When interstitial F at the Σ3 (112)[1-10] symmetric tilt grain boundary in CsCl-type RuAl (1.15 solute atoms per nm²) is calculated with DFT-PBEsol (remark: not checked against measurements), the segregation energy relative to the equivalent site in bulk RuAl (negative if bound), most stable site is -1.31 eV.